Computed values

Task: estimate the rev-vdW-DF2 result for Co/Si-terminated CoSi(100) with one Si atom in the outermost plane replaced by Hf (remark: this method missed its lab check on pure metals).
Answer: segregation energy ΔE_seg referenced to a like site 4.4 Å beneath the surface (negative values favour this site) -0.85 eV

Task: estimate the HSE06 hybrid DFT result for polar orthorhombic (Pca21) ZrO2 with S on 6.25% of the anion sites (no external stress, supercell composition Zr32O60S4).
Answer: mean static dielectric constant at fixed strain 28.2, εaa(0) at fixed strain, a being the long axis 23.6, static dielectric constant along b at fixed strain 28.2 and εc at fixed strain (static, polar axis) 32.8